r²SCAN gives Cu migration by the interstitial mechanism in β-Ga2O3 in C2/m (path: the lowest for long-range travel along one line, charge +1) (remark: not checked against measurements) an energy barrier to migration with the cell volume changed hydrostatically by -1.5% of 0.197 eV, an energy barrier to migration with the cell volume changed hydrostatically by +1.5% of 0.210 eV, a migration energy at -2% biaxial strain in the (001) plane of 0.188 eV, a migration energy at +2% biaxial strain in the (001) plane of 0.220 eV, a hopping barrier at ε = -1% under uniaxial stress σ ∥ [100] of 0.205 eV and a hopping barrier at ε = +1% under uniaxial stress σ ∥ [100] of 0.200 eV.
GGA-PBEsol predicts that Rh-vacancy-assisted migration of Rh-site Mg in fcc metallic rhodium (path: the lowest for long-range travel) (remark: a rival form or path lies close; this method missed its lab check) has an energy barrier to migration with the cell volume changed hydrostatically by -1.5% of 2.124 eV, an energy barrier to migration with the cell volume changed hydrostatically by +1.5% of 1.975 eV, an activation energy for migration in the most favorable orientation, (111) biaxial strain of -2% of 2.122 eV, an activation energy for migration in the most favorable orientation, (111) biaxial strain of +2% of 1.870 eV, a migration energy at -1% strain under uniaxial stress along [100], most favorable orientation of 1.995 eV and a migration energy at +1% strain under uniaxial stress along [100], most favorable orientation of 1.934 eV.
r²SCAN predicts that Co migration by the interstitial mechanism in bixbyite In2O3 in Ia-3 (path: the lowest for long-range travel, charge +2) (remark: a rival form or path lies close; the supercell may bias an open shell's anisotropy; a doubtful electronic state; not checked against measurements) has an energy barrier to migration with the cell volume changed hydrostatically by -1.5% of 0.819 eV, an energy barrier to migration with the cell volume changed hydrostatically by +1.5% of 0.630 eV, an activation energy for migration in the most favorable orientation, (001) biaxial strain of -2% of 0.826 eV, a migration energy at -1% strain under uniaxial stress along [110], most favorable orientation of 0.697 eV and a migration energy at +1% strain under uniaxial stress along [110], most favorable orientation of 0.661 eV.
GGA-PBEsol predicts that F interstitial migration in δ-titanium mononitride (path: the lowest for long-range travel) (remark: a rival form or path lies close; not checked against measurements) has an energy barrier to migration with the cell volume changed hydrostatically by -1.5% of 1.220 eV, an energy barrier to migration with the cell volume changed hydrostatically by +1.5% of 1.100 eV, an activation energy for migration in the most favorable orientation, (001) biaxial strain of -2% of 1.111 eV, an activation energy for migration in the most favorable orientation, (001) biaxial strain of +2% of 0.641 eV, a migration energy at -1% strain under uniaxial stress along [100], most favorable orientation of 0.958 eV and a migration energy at +1% strain under uniaxial stress along [100], most favorable orientation of 1.037 eV.